MgVSn in P4/nmm, under an applied pressure of 4 GPa
functional: PET-MAD-S 1.6 (machine-learned potential)
average volume per atom: 19 Å³/atom